Computed values

formula  symmetry  system  functional  volume [Å³/atom]
V2SiSe2  P-3m1  no spin  DFT (r2SCAN)  19
Na2BaGeSb2P6O24  C2/m  -  DFT (r2SCAN)  13